Calculations on a sheet of SnAt2 (P63mc) (3 layers) with r2SCAN+rVV10 yield a directionally averaged hole effective mass (harmonic mean) of 1.970 m₀. With r²SCAN, we obtain for a (110)-oriented RhSn2 surface (Fm-3m, cubic) (11.2 Å film) a WF of 4.53 eV. Calculations on a Re-on-Hg substitution (Re_Hg) in stannite-type Cu2HgSnTe4 (1 in 4) with MS-PBEl (remark: doubtful: it includes the strain energy of another functional's geometry) yield a ΔE_sub of 3.13 eV. Calculations on Ba2CoAgN (P4/mmm, tetragonal) with HSE yield an average DOS within approximately ±0.4 eV of the Fermi level of 0.407 states/eV per atom. With GGA-PBEsol, we obtain for a (11-20)-cut slab of BaLaPd2Ga2 (about 9 Å thick, with Sn for the outermost Ga) a WF of 3.52 eV. Calculations on a neutral Ag self-interstitial (Ag_i) in La2YAg (C2/m, monoclinic) (32-atom cell, from the pure elements) with GGA-PBEsol yield a formation enthalpy of 0.22 eV. With HISS, we obtain for a (001)-oriented BaMgS2 surface (Pnma, orthorhombic) (13.8 Å film) (remark: doubtful: the cell's symmetry or starting geometry may have kept it from a lower structure) a computed minimum direct band gap of 3.618 eV. Calculations on a neutral Li monovacancy (V_Li) in LiHSe (Cc, monoclinic) (72-atom cell, from the pure elements) with DFT-LDA (remark: doubtful: it includes the strain energy of another functional's geometry) yield a formation enthalpy of 3.53 eV. With r²SCAN, we obtain for a (001)-oriented Fe3N2 surface (Pnma, orthorhombic) (16.5 Å film) an average DOS within approximately ±0.2 eV of the Fermi level of 0.505 states/eV per atom, a spin polarization near the Fermi level of -35.68 % and a maximum local spin moment of 3.246 μB. Calculations on Cs3ClBr2 (P-3m1, trigonal) with HSE yield a length of lattice vector a of 5.121 Å, a length of lattice vector c of 12.57 Å, a ρ of 3.456 g/cc, a mean nearest-neighbor separation of 3.606 Å and a minimum atomic pair distance r_min of 3.553 Å. Calculations on a (010)-oriented ordered Mg0.25Cd0.75S0.25Se0.75 surface (Cm, monoclinic) (6.4 Å film) with PET-MAD-S 1.6 (machine-learned potential) yield a surface energy γ of 0.42 J/m^2. Calculations on a (110)-oriented MgCuP surface (F-43m, cubic) (6.1 Å film) with DFT-LDA yield an electron affinity of 4.13 eV. With r²SCAN, we obtain for a (10-11)-oriented V2Pd2C surface (R-3m, rhombohedral) (7.3 Å film) a WF of 4.30 eV. With LAK, we obtain for Sb2SeTe2 (P-1, triclinic) an electron effective mass m* of 0.13 m₀. With PBEsol+DMFT, we obtain for a neutral Y vacancy in YFe2GeP (I4mm) (25-atom cell) a largest lasting magnetic moment of any d shell in the paramagnetic regime of 0.346 μB and an instantaneous d-shell moment (maximum over sites) of 1.742 μB. Calculations on a (100)-oriented ordered PbS0.6Se0.4 surface (C2/m, monoclinic) (12.2 Å film) with HSEsol+SOC yield a computed bandgap energy of 1.16 eV. Calculations on a Ru-on-vanadium substitution (Ru_V) (7-fold site) in V5S4 (I4/m, tetragonal) (10% Ru) with GGA-PBEsol yield an average DOS within approximately ±0.4 eV of the Fermi level of 0.632 states/eV per atom. With HISS, we obtain for HfTaGa (Ima2) an average DOS within approximately ±0.4 eV of the Fermi level of 0.295 states/eV per atom. Calculations on neutral interstitial O (O_i) in Y3PtAl3Ge2 (P-62m, hexagonal) (27-atom cell, from the pure elements) with r2SCAN+rVV10 yield a formation enthalpy of -3.29 eV. Calculations on a (11-20)-oriented BaPdCuGa surface (R3m, rhombohedral) (6.6 Å film) with WC yield a WF of 2.90 eV. With DFT-LDA, we obtain for the (100) surface of WCrB (Pnma) (8.8 Å film) a WF of 5.13 eV. With HISS+SOC, we obtain for a (001)-oriented Sr2Pb surface (Pnma, orthorhombic) (10.1 Å film) (remark: doubtful: the k-points may have missed a band edge, or a crossing of bands) a computed minimum direct band gap of 0.155 eV. Calculations on Sr2ZnS3 (Pnma, orthorhombic) with LMBJ yield a computed largest gap near EF of 3.512 eV and a computed energy gap between occupied and unoccupied states of 3.512 eV. Calculations on Zr2Cu2Zn (P4/mbm, tetragonal) with HSE yield an average DOS within approximately ±0.4 eV of the Fermi level of 0.668 states/eV per atom.